| Compound | Case | Theory | Remark | Initial-state contribution to the O 1s binding energy shift from the average over O atoms in the defect-free film [eV] | Initial-state oxygen 1s core-electron binding energy minus that of the same atom without the defect [eV] |
|---|---|---|---|---|---|
| a-InGaZnO₄ (low density, 5.24 g/cc) | O atom (bonded to 1 In, 1 Ga and 1 Zn; 3.11 Å from the defect) at an O vacancy holding one H (charge -1; as H on metal; the missing O was bonded to 2 Ga and 1 Zn; nearest metals Ga at 1.8 Å, Ga at 1.9 Å, Zn at 2.4 Å, Zn at 3.1 Å and Zn at 3.3 Å) | r2SCAN | not checked against measurements; a learned potential made the glass; metals trap two of the electrons, and in HSE06 such forms are almost never as stable as charge +1; without the cell's charged background, about 0.2 eV higher per unit of positive charge; with the core hole its sign may differ | -0.53 | 0.20 |
| amorphous In-Ga-Zn oxide (In:Ga:Zn = 2:1:1) | O atom (of a hydroxyl; neighbours Ga at 1.94 Å (which has 5 O), In at 2.20 Å (6 O); H at 0.985 Å; 0.99 Å from the defect) at interstitial H (charge -1; as a hydroxyl; nearest metals Ga at 2.5 Å, Ga at 2.6 Å, In at 2.7 Å, In at 2.7 Å and In at 2.8 Å) | r2SCAN | not checked against measurements; a learned potential made the glass; metals trap two of the electrons, and in HSE06 such forms are almost never as stable as charge +1; includes a lasting rearrangement of the glass; without the cell's charged background, about 0.2 eV higher per unit of positive charge; with the core hole its sign may differ | 0.01 | 0.17 |
| amorphous indium-zinc oxide (2:1 In:Zn) | O atom (bonded to 4 In; 3.42 Å from the defect) at interstitial H (charge -1; as a hydroxyl; nearest metals In at 2.3 Å, Zn at 2.3 Å, In at 2.4 Å, In at 2.5 Å and In at 2.9 Å) | r2SCAN | not checked against measurements; a learned potential made the glass; it may ionize in a larger cell; metals trap two of the electrons, and in HSE06 such forms are almost never as stable as charge +1; includes a lasting rearrangement of the glass; without the cell's charged background, about 0.2 eV higher per unit of positive charge; with the core hole its sign may differ | -0.69 | -0.93 |
| amorphous 3:1:1 indium-gallium-zinc oxide | O atom (bonded to 2 In and 1 Ga; 3.45 Å from the defect) at interstitial H (charge -1; as a hydroxyl; nearest metals In at 2.7 Å, In at 2.8 Å, In at 2.9 Å, Ga at 2.9 Å and Zn at 3.1 Å) | r2SCAN | not checked against measurements; a learned potential made the glass; it may ionize in a larger cell; metals trap two of the electrons, and in HSE06 such forms are almost never as stable as charge +1; includes a lasting rearrangement of the glass; without the cell's charged background, about 0.2 eV higher per unit of positive charge; with the core hole its sign may differ | -0.11 | 0.17 |
| amorphous 3:1:2 indium-gallium-zinc oxide | O atom (bonded to 2 In and 1 Ga; 3.72 Å from the defect) at interstitial H (charge -1; as H on metal; nearest metals Zn at 1.7 Å, In at 2.0 Å, Ga at 2.9 Å, Zn at 2.9 Å and Zn at 3.2 Å) | r2SCAN | not checked against measurements; a learned potential made the glass; usually not the lowest form at this charge; without the cell's charged background, about 0.2 eV higher per unit of positive charge; with the core hole its sign may differ | 0.26 | -0.17 |
| amorphous indium-gallium oxide (1:1 In:Ga) | O atom (bonded to 4 In; 2.83 Å from the defect) at an O vacancy holding one H (charge +1; as H on metal; the missing O was bonded to 1 In and 2 Ga; nearest metals Ga at 1.8 Å, In at 2.0 Å, Ga at 2.7 Å, Ga at 3.0 Å and In at 3.2 Å) | r2SCAN | not checked against measurements; a learned potential made the glass; without the cell's charged background, about 0.2 eV higher per unit of positive charge; with the core hole its sign may differ | 0.42 | 0.07 |
| amorphous 1:2:1 indium-gallium-zinc oxide | O atom (bonded to 2 Ga and 1 Zn; 3.10 Å from the defect) at an O vacancy holding one H (charge -1; as H on metal; the missing O was bonded to 1 In and 2 Ga; nearest metals Ga at 1.9 Å, In at 2.5 Å, Ga at 2.7 Å, In at 3.0 Å and In at 3.6 Å) | r2SCAN | not checked against measurements; a learned potential made the glass; metals trap two of the electrons, and in HSE06 such forms are almost never as stable as charge +1; includes a lasting rearrangement of the glass; without the cell's charged background, about 0.2 eV higher per unit of positive charge; with the core hole its sign may differ | 0.03 | -0.09 |
| amorphous 4:2:3 indium-gallium-zinc oxide | O atom (bonded to 2 In, 1 Ga and 1 Zn; 3.91 Å from the defect) at an O vacancy (charge 0; the missing O was bonded to 2 In and 1 Ga; nearest metals Ga at 1.6 Å, In at 1.8 Å, In at 1.9 Å, In at 3.1 Å and Ga at 3.3 Å) | r2SCAN | not checked against measurements; a learned potential made the glass; with the core hole its sign may differ | 0.02 | 0.09 |
| amorphous indium-gallium oxide (1:2 In:Ga) | O atom (bonded to 3 Ga; 3.10 Å from the defect) at interstitial H (charge +1; as a hydroxyl; nearest metals Ga at 2.5 Å, Ga at 2.6 Å, In at 2.7 Å, Ga at 2.7 Å and In at 2.9 Å) | r2SCAN | not checked against measurements; a learned potential made the glass; includes a lasting rearrangement of the glass; without the cell's charged background, about 0.2 eV higher per unit of positive charge; with the core hole its sign may differ | 0.39 | 0.64 |
| amorphous In-Ga-Zn oxide (In:Ga:Zn = 1:3:2) | O atom (bonded to 1 In, 1 Ga and 3 Zn; 3.98 Å from the defect) at interstitial H (charge -1; as H on metal; nearest metals In at 1.7 Å, Zn at 1.9 Å, Ga at 2.3 Å, Ga at 2.9 Å and In at 3.3 Å) | r2SCAN | not checked against measurements; a learned potential made the glass; usually not the lowest form at this charge; without the cell's charged background, about 0.2 eV higher per unit of positive charge; with the core hole its sign may differ | -0.26 | -0.14 |
| amorphous In-Ga-Zn oxide (In:Ga:Zn = 5:1:3) | O atom (bonded to 2 In, 1 Ga and 1 Zn; 2.93 Å from the defect) at interstitial H (charge -1; as a hydroxyl; nearest metals Zn at 2.3 Å, Zn at 2.6 Å, Zn at 2.6 Å, In at 2.7 Å and Ga at 3.0 Å) | r2SCAN | not checked against measurements; a learned potential made the glass; it may ionize in a larger cell; metals trap two of the electrons, and in HSE06 such forms are almost never as stable as charge +1; without the cell's charged background, about 0.2 eV higher per unit of positive charge; with the core hole its sign may differ | 0.59 | -0.02 |
| amorphous gallium-zinc oxide (5:1 Ga:Zn) | O atom (bonded to 3 Ga; 2.48 Å from the defect) at interstitial H (charge -1; as H on metal; nearest metals Ga at 1.7 Å, Ga at 2.0 Å, Ga at 2.5 Å, Zn at 2.9 Å and Ga at 3.1 Å) | r2SCAN | not checked against measurements; a learned potential made the glass; usually not the lowest form at this charge; without the cell's charged background, about 0.2 eV higher per unit of positive charge; with the core hole its sign may differ | 0.33 | -0.36 |